DFT results

According to r2SCAN molecular dynamics, the recoil ejection of AlCl from the surface of initially clean Al(111) with 10.9 Cl atoms added per nm² (kick along the outward normal to the group fragment of 1 Al and 1 Cl as a whole with ligands that it shared with its neighbours, which has 7 Al-Al and 1 Cl-Al bonds to the surface and whose Al lies 5.66 Å below the highest atom, 0.83 nm² cell at 0 K, one trajectory after a recoil of 3.125 eV) has a rise of the fragment of 1 Al and 1 Cl (at 192.46 fs) of 3.51 Å, a rise of the fragment of 1 Al and 1 Cl (at 254.79 fs) of 4.02 Å, a rise of the fragment of 1 Al and 1 Cl (at 317.13 fs) of 4.53 Å, a rise of the fragment of 1 Al and 1 Cl (at 367.77 fs) of 5.01 Å, a rise of the fragment of 1 Al and 1 Cl (at 418.42 fs) of 5.51 Å and a rise of the fragment of 1 Al and 1 Cl (at 472.96 fs) of 6.03 Å.